Computed values

* bare (101) surface of anatase TiO2, ordered monolayer of the sulfonic acid C8H18O3S (R-SO3H → RSO3* + H*, R = octyl, H* on a surface anion), Γ = 2.58 molecules nm⁻², 1/cell: r2SCAN+rVV10 on rev-vdW-DF2 geometries (remark: not checked against measurements) monolayer formation energy per molecule from the uncoated substrate and the vapor (negative values favorable) -2.69 eV
* adsorbate-free Mo(110) surface, ordered monolayer of the sulfonic acid C8H18O3S (R-SO3H → RSO3* + ½ H2, R = octyl), Γ = 4.77 molecules nm⁻², 1/cell: BEEF-vdW on rev-vdW-DF2 geometries (remark: not checked against measurements) monolayer formation energy per molecule from the uncoated substrate and the vapor (negative values favorable) -2.57 eV, surface work function prior to functionalisation 4.79 eV
* clean α-Al2O3(0001) surface, ordered monolayer of the thiol C2H6S (R-SH → RS* + H*, R = ethyl, H* on a surface anion), Γ = 5.11 molecules nm⁻², 1/cell: r2SCAN+rVV10 on rev-vdW-DF2 geometries (remark: not checked against measurements) monolayer formation energy per molecule from the uncoated substrate and the vapor (negative values favorable) -1.62 eV
* α-quartz SiO2(0001) slab with a geminal hydroxyl coverage of 9.7 OH/nm², ordered monolayer of the silanetriol C11H26O3Si (O-H* + R-Si(OH)3 → O-Si(OH)2R* + H2O, R = undecyl), Γ = 3.25 molecules nm⁻², 2/cell: rev-vdW-DF2 (remark: not checked against measurements; the silanes aren't cross-linked; includes a rearrangement of the surface) monolayer formation energy per molecule from the uncoated substrate and the vapor (negative values favorable) -1.20 eV, grafting energy per unit area from the vapour onto the ungrafted surface (negative = favourable) -3.9 eV/nm²